Calculated properties

When a hydrogen dopant on a nitrogen site in c-boron nitride (charge -2, H relaxed off the site, like an interstitial beside a vacancy, no free-carrier scattering, 1e20 defects/cm³) is calculated with PBEsol (partly with r2SCAN force constants) + T-matrix and Boltzmann transport (remark: the same calculation in r2SCAN missed its lab check on dopants that give free carriers; the defect's scattering is probably a little low; from a small supercell, whose images affect the defect strongly; rough, as a distortion around the defect is nearly unstable), the avg. phonon-defect scattering rate (ΔIFC only, f = 3 THz) is 0.70 ns⁻¹, the avg. phonon-defect scattering rate (ΔIFC only, f = 4 THz) is 3.3 ns⁻¹, the avg. phonon-defect scattering rate (ΔIFC only, f = 6 THz) is 77 ns⁻¹, the avg. phonon-defect scattering rate (ΔIFC only, f = 8 THz) is 76 ns⁻¹, the avg. phonon-defect scattering rate (ΔIFC only, f = 12 THz) is 160 ns⁻¹ and the avg. phonon-defect scattering rate (ΔIFC only, f = 16 THz) is 140 ns⁻¹.